Calculated properties

Calculations on an O atom (neighbours Zn at 1.98 Å (which has 4 O), Zn at 2.04 Å (3 O), In at 2.13 Å (4 O), In at 2.28 Å (5 O); 3.39 Å from the defect) at an O vacancy (charge +1; the missing O was bonded to 1 Ga and 2 Zn; nearest metals Ga at 1.6 Å, Zn at 1.9 Å, Ga at 3.0 Å, Zn at 3.2 Å and Ga at 3.7 Å) in amorphous InGaZnO4 of low density (5.53 g/cm³) with HSE06 on r2SCAN geometries (remark: not checked against measurements; a learned potential made the glass; this form is never the stable one in HSE06) yield an oxygen-17 isotropic hyperfine coupling (HFC) of -51.2 MHz, a ¹⁷O HFC tensor principal value of least magnitude of -41.4 MHz, a ¹⁷O hyperfine coupling A_yy (intermediate-magnitude principal value) of -41.7 MHz and a largest-magnitude ¹⁷O A-tensor principal component of -70.5 MHz.
Calculations on a strontium dopant on an aluminum site in AlAs (dopant-favourable growth limit, (Δμ_Sr, Δμ_Al) = (-2.57, -1.15) eV with respect to the elements) with r2SCAN with HSE06 band edges + a polaron self-interaction correction (remark: not converged with the cell's size; not checked against measurements) yield a defect formation energy ΔH_D,q (q = 0, E_F = E_V) of 2.89 eV.
Calculations on Ta/Mo(110), single adatom at a close-packed step with transition-state theory on r2SCAN+rVV10 (remark: this method missed its lab check on barriers; the slab's magnetism may be an artefact) yield a step-down hop rate per path at 25 °C of 4.4e-18 s⁻¹, a step-down hop rate per path at 100 °C of 4e-12 s⁻¹, a step-down hop rate per path at 250 °C of 2.5e-05 s⁻¹ and a step-down hop rate per path at 400 °C of 0.14 s⁻¹.
With PBEsol, we obtain for Sn-substituted anatase TiO2 (1 Sn on Ti sites per 8 formula units) (P-42m symmetry, under stress-free conditions) (remark: not checked against measurements) a theoretical VBM–CBM gap of 2.18 eV.
With r²SCAN, we obtain for scandium-doped wurtzite GaN (33.3% of cation sites) (film orientation (0001), -2% biaxial strain, Ga32Sc16N48 simulation cell, one quasi-random structure) (remark: not checked against measurements) a piezoelectrically stiffened longitudinal sound velocity along the c axis of 7.52 km/s.
With CCSD(T)//PBE0-D3(BJ), we obtain for the gas-phase reaction SiMe(NMe2)3 + H2O → SiMe(NMe2)2(OH) + HNMe2 (remark: not checked against measurements; the barrier from the reactants' complex may be much higher) a ΔH^‡ at 298 K for one step, referenced to isolated reactants of 93.1 kJ mol⁻¹.
Calculations on the gas-phase ion-pair formation e⁻ + GaH(OMe) → GaH⁺ + OCH3⁻ + e⁻ with ωB97M-V//ωB97X-D3(BJ) (remark: not checked against measurements) yield a thermochemical threshold at 0 K of 9.20 eV.
With RPBE//rev-vdW-DF2, we obtain for Cu(acac)2 adsorbed on Al-terminated θ-CuAl2(001) precovered with 1.6 CH3CH(CH2)CH3 per nm² (1.83 nm² cell, acac: acetylacetonate) (remark: the same calculation in rev-vdW-DF2 missed its lab check on clean surfaces; a bond is so stretched that an adsorbate may be little more than its pieces; the layer rearranges into a lower form than its reference; a pose with a barely broken bond is lower; an adsorbed state may be short-lived; it may split as it lands) a binding energy to the surface (negative if bound) of -1.70 eV.
With rev-vdW-DF2, we obtain for Ru(10-11): cyclo[C(CH2CH2)CH(O)CHCHCHCH]* → cyclo[C(CH2CH)CH(O)CHCHCHCH]* + H* (remark: not checked against measurements) a Δ_rE for separately adsorbed species of -0.36 eV.
Calculations on gaseous IrI3 (name: iridium triiodide) with ωB97M-V without VV10//ωB97X-D3(BJ) (remark: not checked against measurements; a ground state's spin is unsure) yield an α_iso (static, electronic) of 22.5 Å³.
Calculations on the gas-phase EI fragmentation SeF2 + e⁻ → [SeF]⁺ + F + 2e⁻ with ωB97M-V//ωB97X-D3(BJ) (remark: not checked against measurements) yield a thermochemical threshold at 0 K of 13.34 eV.
Calculations on an ordered monolayer of the thiol C11H24S (R-SH → RS* + H*, R = undecyl, H* on a surface anion) on bare monoclinic ZrO2(-111) (2.25 molecules per nm², 1 per cell) with rev-vdW-DF2 (remark: this kind of calculation missed its lab check; such changes were mostly too negative) yield a work function shift ΔΦ on coating (vacuum-level step, excluding band bending) of -0.71 eV.
With r²SCAN, we obtain for wurtzite AlN with Y on 33.3% of the cation sites ((0001) film at -2% biaxial strain, one quasi-random Al32Y16N48 cell, single domain) (remark: not checked against measurements) an elastic constant C11 of 262 GPa, an elastic constant C12 of 137 GPa, an elastic constant C13 of 128 GPa, an elastic constant C33 of 257 GPa and an elastic constant C44 of 60 GPa.
Calculations on a hydrogen dopant on an antimony site in GaSb (q = -2, H displaced from the lattice site on relaxation, similar to a vacancy–interstitial complex) with HSE06 (remark: from a small supercell, whose images affect the defect strongly; rough, as an atom is too loosely held to be harmonic) yield a k_stretch(H–Ga) for the Ga closest to H among those adjacent to it or to its initial site of 5.0 eV/Å², a H–Ga bond-stretching force constant k (2nd closest Ga among the neighbours of H and of its original site) of 4.3 eV/Å², a k_stretch(H–Sb) for the 2 nearest Sb neighbouring H or its starting site of 0.6 eV/Å² and a radial force constant for the 3rd to 4th shortest H–Ga contacts (counting Ga atoms neighbouring H or its unrelaxed site) of 0.0 eV/Å².
With PBEsol ΔSCF on r2SCAN+rVV10 geometries, we obtain for an Al atom (bonded to 3 N of the surface) of reacted AlMe2Cl (split into Al (on N), 2 × CH3 (on Si) and Cl (on Si)) on bare β-Si3N4(0001) (coverage 0.67 per nm²) (remark: not checked against measurements; the surface is metastable, as it has a lower form; other products may be lower) an Al 2p3/2 core-level shift with respect to Al bound to 2 C and Cl in gaseous dimethylaluminum chloride of -0.14 eV.
With HSE06 on r2SCAN geometries, we obtain for a Ga atom (bonded to 4 O at 1.81 to 1.88 Å) (the lower in coupling of 2 such) in a-InGaZnO (In:Ga:Zn = 3:1:2) (defect-free quenched configuration #7) (remark: such values missed their lab check; a learned potential made the glass) a C_Q(⁷¹Ga) of 11.9 MHz.
With rev-vdW-DF2, we obtain for Ge in place of one Si atom in the top plane of the Si/Ti-terminated C54-TiSi2(131) surface (axes a < b < c) a z(Ge) − z(top atoms of clean surface) of 0.19 angstrom, a distance of Ge from the ideal lattice position of 0.20 angstrom, a closest germanium–titanium contact distance of 2.56 angstrom, a closest germanium–silicon contact distance of 2.67 angstrom, a Bader effective charge of Ge of -0.61 e and a maximum atomic displacement d_max in the host of 0.08 angstrom.
Calculations on tricarbonyl(trimethylenemethane)ruthenium adsorbed on a full inhibitor layer of butanethiol (bound by BuSH + OH* → C4H9S* + H2O; 2.7 per nm²) on a-TiO2 (4.1 OH/nm²) (1.46 nm² supercell) with rev-vdW-DF2//r2SCAN+rVV10 (remark: not checked against measurements; one patch of a glass that a learned potential made) yield a molecular adsorption energy, E(surface + molecule) − E(surface) − E(molecule) of -0.65 eV.
With r2SCAN on HSE06 geometries, we obtain for a complex of a vacancy on the oxygen sublattice and a vacancy on the oxygen sublattice in α-Al2O3 in R-3c, #167 (charge +1, spin 1/2, about Ci symmetry, nucleus: O with 4 Al at 1.86 to 1.99 Å, 1.94 Å from the atom with the most spin, mean of 2 alike) a nuclear quadrupole coupling constant of ¹⁷O of 1.78 MHz and a ∫(ρ↑ − ρ↓) dV over the atom's Voronoi cell of 0.026 electrons.
With ωB97M-V//r2SCAN+rVV10, we obtain for BCl3 adsorbed on the hydrogen-terminated Si0.5Ge0.5(100) surface with a (2×1) dimer reconstruction and a single H on each dimer atom (0.82 intact molecules per nm²) (remark: not checked against measurements; one random arrangement of the alloy) a ΔE_ads (negative means binding) of -0.36 eV.
Calculations on gas-phase abstraction from MoOCl4 by SiCl3 to form MoOCl3 and SiCl4 with CCSD(T)//ωB97X-D3(BJ) (remark: the same calculation in ωB97M-V missed its lab check on transition metals' reaction enthalpies) yield a ΔH_rxn at 298 K of -261.2 kJ mol⁻¹.
Calculations on the band of the wag of SiH2 bonded to Ge and Si (mixed with the twist of SiH2 bonded to Ge and Si; one mode per cell) at the reacting site after the step Si2H6(g) → Si2H5* + H* (at neighbouring atoms of two dimers in one row (bare Ge and bare Ge)) on bare Ge(001) slab with the (2×1) reconstruction (cell area 2.6 nm²) with r2SCAN+rVV10 (remark: not checked against measurements; this method's intensities are noisy on Si and Ge, and weak ones by twofold or more; the product may have lower forms) yield an infrared intensity per cell for polarization perpendicular to the surface of 17 km/mol.
Calculations on the reaction [C4H7O]* + Ru(PhEt)(Et-chd) → [C4H7O]Ru(PhEt)* + Et-chd (Ru(PhEt)(Et-chd) = (1-ethyl-1,4-cyclohexadiene)(ethylbenzene)ruthenium) at a full inhibitor layer of butanal (bound by butanal → C4H7O* + ½ H2; 5.6 per nm²) on bare TiN(100) slab (1.78 nm² periodic slab, gas held at 10 Pa) with transition-state theory on rev-vdW-DF2//r2SCAN+rVV10 (remark: not checked against measurements; from a constrained structure, not a true saddle; its electronic state is in doubt; the final products' energy is unknown; with estimated vibrations) yield a log10 of the net rate per site in s⁻¹ at 150 °C, ignoring competing reactions of -59.2, a log10 of the net rate per site in s⁻¹ at 250 °C, ignoring competing reactions of -48.2 and a log10 of the net rate per site in s⁻¹ at 350 °C, ignoring competing reactions of -40.6.
With RPBE-D3//r2SCAN+rVV10, we obtain for SiCl4 adsorbed on the clean InAs(110) surface (coverage 0.64 per nm², reacted: split into SiCl3 (on As) and Cl (on In), 1 Si-Cl bond opened) (remark: the same calculation in r2SCAN+rVV10 missed its lab check; other products may be lower) a reactive chemisorption energy, gas-phase reference (negative = exothermic) of -1.15 eV.
Calculations on polar orthorhombic ZrO2 (space group Pca2_1) with 6.25% of the cations replaced by La and 6.25% by Nb (film orientation (001), +2% biaxial strain, Zr28La2Nb2O64 simulation cell, one quasi-random structure) with PBEsol (remark: not checked against measurements) yield a lattice parameter a of 5.383 angstrom, a cell parameter b of 5.188 angstrom and a c-axis length of 5.045 angstrom.
With LC-ωPBE-D3(BJ)/SMD//B3LYP-D4 with no outer waters, we obtain for the aqueous conversion of [Ge(HPO4)(OH)4]²⁻ (trigonal bipyramidal, singlet, ligand bound by 1 phosphoryl O, protonated at phosphoryl O) to [Ge(PO4)(OH)3]²⁻ (trigonal bipyramidal, singlet, ligand bound by 2 phosphoryl O) (balanced by liquid water; ligand, in any protonation state: phosphate) (remark: not checked against measurements) a ΔG°(25 °C) of 2.3 kJ mol⁻¹.
Calculations on solid Mo2Cl10 (molecular crystal, space group C2/m, 3 formula units per primitive cell) with rev-vdW-DF2 (remark: the crystal's vibrations may need more k-points; the crystal's electronic state is unsure) yield a lowest optical phonon frequency ω_opt(Γ) of 32 cm-1.
Calculations on wurtzite Al0.67Sc0.33N with Si on 4.17% of the cation sites and C on 4.17% of the anion sites (stress-free, Al30Sc16Si2C2N46 SQS supercell, one configuration, monodomain) with PBEsol (remark: not checked against measurements) yield an elastic constant C11 of 298 GPa, an elastic constant C12 of 151 GPa, an elastic constant C13 of 129 GPa, an elastic constant C33 of 195 GPa and an elastic constant C44 of 99 GPa.
With r2SCAN+rVV10, we obtain for wurtzite Al0.67Sc0.33N(0001) sandwiched between short-circuited Zr(0001) electrodes (8 cation planes thick, ordered alloy with zigzag chains of the rarer cation, hcp Zr strained to fit the film, single domain, at the interface that the polarization points away from) (remark: not checked against measurements; an interface reacted) a d(outermost film cations–first electrode plane) of 2.29 angstrom, an out-of-plane buckling of the electrode's atomic layer adjacent to the film of 0.10 angstrom, a σ_Bader (electrode half next to the interface) of 12.93 e/nm², a mean N Bader charge (outermost N sites of the film) of -2.13 e and a maximum vertical offset Δz of the film's N from its outermost cations (positive toward the electrode) of 3.65 angstrom.
With harmonic transition-state theory on optB88-vdW//rev-vdW-DF2, we obtain for the dissociation of adsorbed CH3NH2 into adsorbed CH3NH and H on Mo/N-terminated β-Mo2N(001) (remark: the same calculation in rev-vdW-DF2 missed its lab check on barriers) a base-10 logarithm of the forward reaction rate constant in s⁻¹ at 200 °C of 3.7, a base-10 logarithm of the forward reaction rate constant in s⁻¹ at 300 °C of 5.3, a base-10 logarithm of the forward reaction rate constant in s⁻¹ at 400 °C of 6.5, a log10 of the reverse reaction rate per site in s⁻¹ at unit coverages and 300 °C of 2.5 and a log10 of the reaction probability per incident gas molecule at 300 °C of 0.0.
Calculations on gaseous CH2ClI⁺ (doublet, cation of: chloroiodomethane) with ωB97X-D3(BJ) yield a Hirshfeld partial charge on carbon of 0.00 e, a per-atom H Hirshfeld charge of 0.11 e, a Hirshfeld partial charge on chlorine of 0.19 e, a Hirshfeld partial charge on iodine of 0.60 e, a Hirshfeld ρ_s(C) of 0.01 and a Hirshfeld spin population on each H atom of 0.00.
Calculations on the reaction O-H* + InMe3 → O-InMe2* + CH4 (InMe3 = trimethylindium) on amorphous SiO2 with 4.1 OH per nm² (1.45 nm² cell) with ωB97M-V//r2SCAN+rVV10 (remark: not checked against measurements; one patch of a glass that a learned potential made; the slab has a lower form) yield an energy of the adsorbed products relative to the separated reactants of -2.01 eV, a reaction energy from the separated reactants to the separated products of -1.85 eV and an E_des of the gaseous product of 0.16 eV.